Computed values

When a surface Ge atom (bonded to H and 2 Ge, and to O of the adsorbate; 1.5 Å below the adsorbate-free surface's top heavy atom) beside reacted N2O (split into N2 (with no bond to the surface) and O (on Ge)) on OH- and H-passivated Ge(100)-2×1 (one of each per dimer, OH lining one side of the row and H the other) (coverage = 0.78/nm2) is calculated with r2SCAN+rVV10 (remark: other products may be lower), the r(Ge-H) is 1.54 Å, the d_Ge-Ge is 2.45 Å and the r(Ge_surf–O_ads) is 1.79 Å.